First-principles data

S on O's site in monoclinic HfO2 (P21/c) (charge -1, spin 1/2, on the O site with 3 Hf at a mean 2.08 Å, about C1 symmetry) was studied in PBEsol on HSE06 geometries, where its net spin on all the Hf atoms equals 0.65 electrons, its net spin on all the O atoms equals 0.34 electrons and its net spin on all the S atoms equals 0.01 electrons.